First-principles data

formula	symmetry	method	net spin moment [μB/atom]
rhombohedral BaGe(BO₃)₂	R3̄	r²SCAN+rVV10	0.0
tetragonal Co₂ZnGa₄Ge	P4₂/m	rev-vdW-DF2	0.0
monoclinic NaSrSbO₄	P2₁/c	r2SCAN	0.0
Li2Sc2Hf3N6	R-3m	r2SCAN	0.0